When the gas-phase reaction GaEtCl2 → GaCl2 + Et is calculated with CCSD(T)//PBE0-D3(BJ) (remark: not checked against measurements), the bond dissociation energy at 298 K (as an enthalpy) is 304.8 kJ mol⁻¹. When the gas-phase reaction TaF3(OH)2 → TaF3(OH) + OH is calculated with ωB97M(2)//PBE0-D3(BJ) (remark: not checked against measurements), the bond dissociation energy at 298 K (as an enthalpy) is 483.1 kJ mol⁻¹. When the gas-phase reaction Ga(acac)3 → Ga(acac)2 + acac (acac: acetylacetonato) is calculated with ωB97M-V//PBE0-D3(BJ) (remark: not checked against measurements; the program warned about an electronic state), the bond dissociation energy at 298 K (as an enthalpy) is 431.5 kJ mol⁻¹, the ΔG_rxn at 298 K and 1 bar is 369 kJ mol⁻¹, the ΔG_rxn at 500 K and 1 bar is 324 kJ mol⁻¹ and the ΔG_rxn at 700 K and 1 bar is 279 kJ mol⁻¹. When the gas-phase reaction MoO2Cl2(py) → MoO2Cl2 + pyridine (py: pyridine) is calculated with r2SCAN-D4//PBE0-D3(BJ) (remark: this method missed its lab check), the bond dissociation energy at 298 K (as an enthalpy) is 75.3 kJ mol⁻¹. When the gas-phase reaction Ta(SiH3)Cl4 → Ta(SiH3)Cl3 + Cl is calculated with r2SCAN-D4//PBE0-D3(BJ), the bond dissociation energy at 298 K (as an enthalpy) is 385.1 kJ mol⁻¹. When the gas-phase reaction BHBr2 → BHBr + Br is calculated with PBE0-D3(BJ) (remark: not checked against measurements), the bond dissociation energy at 298 K (as an enthalpy) is 425.1 kJ mol⁻¹ and the ΔS of reaction at T = 298 K and p = 1 bar is 135 J/(mol K). We ran CCSD(T)//PBE0-D3(BJ) on the gas-phase reaction WFCl5 → WCl5 + F (remark: spin-orbit coupling is treated only roughly) and found that its bond dissociation energy at 298 K (as an enthalpy) is 358.8 kJ mol⁻¹. We ran PBE0-D3(BJ) on the gas-phase reaction ZnCl(NHtBu) → ZnCl + NHtBu (remark: not checked against measurements) and found that its bond dissociation energy at 298 K (as an enthalpy) is 302.3 kJ mol⁻¹ and its ΔS of reaction at T = 298 K and p = 1 bar is 163 J/(mol K). We ran ωB97M(2)//PBE0-D3(BJ) on the gas-phase reaction In(SiH3)3 → In(SiH3)2 + SiH3 (remark: not checked against measurements) and found that its bond dissociation energy at 298 K (as an enthalpy) is 256.9 kJ mol⁻¹. We ran ωB97M(2)//PBE0-D3(BJ) on the gas-phase reaction Ni(CO)3(SMe2) → Ni(CO)3 + Me2S (remark: this method missed its lab check) and found that its bond dissociation energy at 298 K (as an enthalpy) is 123.8 kJ mol⁻¹. When the gas-phase reaction In(allyl)3 → In(allyl)2 + allyl is calculated with CCSD(T)//PBE0-D3(BJ) (remark: not checked against measurements; the program warned about an electronic state), the bond dissociation energy at 298 K (as an enthalpy) is 190.1 kJ mol⁻¹. We ran PBE0-D3(BJ) on the gas-phase reaction AuF → Au + F (remark: not checked against measurements) and found that its bond dissociation energy at 298 K (as an enthalpy) is 282.3 kJ mol⁻¹ and its ΔS of reaction at T = 298 K and p = 1 bar is 97 J/(mol K). When the gas-phase reaction SnH2Br2 → SnHBr2 + H is calculated with ωB97M(2)//PBE0-D3(BJ), the bond dissociation energy at 298 K (as an enthalpy) is 299.2 kJ mol⁻¹. When the gas-phase reaction GeCl2(NMe2)2 → GeCl2(NMe2) + NMe2 is calculated with CCSD(T)//PBE0-D3(BJ) (remark: not checked against measurements), the bond dissociation energy at 298 K (as an enthalpy) is 310.8 kJ mol⁻¹. When the gas-phase reaction Sb(OH) → Sb + OH is calculated with CCSD(T)//PBE0-D3(BJ) (remark: not checked against measurements), the bond dissociation energy at 298 K (as an enthalpy) is 288.3 kJ mol⁻¹. When the gas-phase reaction GaEt3(NHMe2) → GaEt3 + HNMe2 is calculated with PBE0-D3(BJ) (remark: this method missed its lab check), the bond dissociation energy at 298 K (as an enthalpy) is 82.2 kJ mol⁻¹ and the ΔS of reaction at T = 298 K and p = 1 bar is 172 J/(mol K). We ran PBE0-D3(BJ) on the gas-phase reaction SbMe2(NHMe) → SbMe2 + NHMe (remark: not checked against measurements) and found that its bond dissociation energy at 298 K (as an enthalpy) is 235.8 kJ mol⁻¹ and its ΔS of reaction at T = 298 K and p = 1 bar is 172 J/(mol K). When the gas-phase reaction SiMe3(NHSiMe3) → SiMe2(NHSiMe3) + Me is calculated with PBE0-D3(BJ), the bond dissociation energy at 298 K (as an enthalpy) is 371.0 kJ mol⁻¹ and the ΔS of reaction at T = 298 K and p = 1 bar is 170 J/(mol K). When the gas-phase reaction SnMe3(NiPr2) → SnMe3 + NiPr2 is calculated with PBE0-D3(BJ) (remark: not checked against measurements), the bond dissociation energy at 298 K (as an enthalpy) is 245.3 kJ mol⁻¹ and the ΔS of reaction at T = 298 K and p = 1 bar is 193 J/(mol K). We ran r2SCAN-D4//PBE0-D3(BJ) on the gas-phase reaction Nb(SiH3)Cl4 → NbCl4 + SiH3 (remark: not checked against measurements) and found that its bond dissociation energy at 298 K (as an enthalpy) is 136.1 kJ mol⁻¹. We ran ωB97M-V//PBE0-D3(BJ) on the gas-phase reaction SiMe3(OSiH3) → SiMe2(OSiH3) + Me and found that its bond dissociation energy at 298 K (as an enthalpy) is 402.2 kJ mol⁻¹, its ΔG_rxn at 298 K and 1 bar is 352 kJ mol⁻¹, its ΔG_rxn at 500 K and 1 bar is 317 kJ mol⁻¹ and its ΔG_rxn at 700 K and 1 bar is 283 kJ mol⁻¹. We ran CCSD(T)//PBE0-D3(BJ) on the gas-phase reaction W(CO)5(PMe3) → W(CO)5 + PMe3 and found that its bond dissociation energy at 298 K (as an enthalpy) is 221.4 kJ mol⁻¹. We ran ωB97M-V//PBE0-D3(BJ) on the gas-phase reaction Ti(NMe2)3(NSi2H6) → Ti(NMe2)3 + NSi2H6 (NSi2H6: disilylamido) (remark: not checked against measurements; unsure, as CCSD(T) disagrees) and found that its bond dissociation energy at 298 K (as an enthalpy) is 415.8 kJ mol⁻¹, its ΔG_rxn at 298 K and 1 bar is 357 kJ mol⁻¹, its ΔG_rxn at 500 K and 1 bar is 316 kJ mol⁻¹ and its ΔG_rxn at 700 K and 1 bar is 277 kJ mol⁻¹. We ran CCSD(T)//PBE0-D3(BJ) on the gas-phase reaction PtMe2(cod) → PtMe2 + cod (cod: 1,5-cyclooctadiene) (remark: not checked against measurements) and found that its bond dissociation energy at 298 K (as an enthalpy) is 234.5 kJ mol⁻¹. We ran ωB97M-V//PBE0-D3(BJ) on the gas-phase reaction TiF4(NCMe) → TiF4 + MeCN (NCMe: acetonitrile) (remark: not checked against measurements) and found that its bond dissociation energy at 298 K (as an enthalpy) is 47.5 kJ mol⁻¹, its ΔG_rxn at 298 K and 1 bar is 10 kJ mol⁻¹, its ΔG_rxn at 500 K and 1 bar is -19 kJ mol⁻¹ and its ΔG_rxn at 700 K and 1 bar is -47 kJ mol⁻¹. We ran ωB97M-V//PBE0-D3(BJ) on the gas-phase reaction SbCl3(PH3) → SbCl3 + PH3 (remark: not checked against measurements; a ligand is only loosely held) and found that its bond dissociation energy at 298 K (as an enthalpy) is 14.3 kJ mol⁻¹, its ΔG_rxn at 298 K and 1 bar is -20 kJ mol⁻¹, its ΔG_rxn at 500 K and 1 bar is -45 kJ mol⁻¹ and its ΔG_rxn at 700 K and 1 bar is -70 kJ mol⁻¹. We ran PBE0-D3(BJ) on the gas-phase reaction Pt(CO)3(CNMe) → Pt(CO)2(CNMe) + CO (CNMe: methyl isocyanide) (remark: not checked against measurements) and found that its bond dissociation energy at 298 K (as an enthalpy) is 62.3 kJ mol⁻¹ and its ΔS of reaction at T = 298 K and p = 1 bar is 163 J/(mol K). When the gas-phase reaction CoCl(CO)4 → CoCl(CO)3 + CO is calculated with PBE0-D3(BJ) (remark: this method missed its lab check; a ground state's spin is unsure), the bond dissociation energy at 298 K (as an enthalpy) is 23.8 kJ mol⁻¹ and the ΔS of reaction at T = 298 K and p = 1 bar is 179 J/(mol K). When the gas-phase reaction Ti(C5Me5)Cl3 → Ti(C5Me5)Cl2 + Cl is calculated with ωB97M-V//PBE0-D3(BJ), the bond dissociation energy at 298 K (as an enthalpy) is 352.8 kJ mol⁻¹, the ΔG_rxn at 298 K and 1 bar is 308 kJ mol⁻¹, the ΔG_rxn at 500 K and 1 bar is 279 kJ mol⁻¹ and the ΔG_rxn at 700 K and 1 bar is 250 kJ mol⁻¹. We ran ωB97M-V//PBE0-D3(BJ) on the gas-phase reaction Ti(SiH3)Cl3 → TiCl3 + SiH3 (remark: not checked against measurements) and found that its bond dissociation energy at 298 K (as an enthalpy) is 155.5 kJ mol⁻¹, its ΔG_rxn at 298 K and 1 bar is 109 kJ mol⁻¹, its ΔG_rxn at 500 K and 1 bar is 76 kJ mol⁻¹ and its ΔG_rxn at 700 K and 1 bar is 45 kJ mol⁻¹. We ran ωB97M(2)//PBE0-D3(BJ) on the gas-phase reaction SbCl2(NCO) → SbCl2 + NCO (remark: not checked against measurements) and found that its bond dissociation energy at 298 K (as an enthalpy) is 333.2 kJ mol⁻¹. When the gas-phase reaction Ir(C5Me5)(chd) → Ir(C5Me5) + chd (chd: 1,3-cyclohexadiene) is calculated with CCSD(T)//PBE0-D3(BJ) (remark: not checked against measurements), the bond dissociation energy at 298 K (as an enthalpy) is 461.2 kJ mol⁻¹.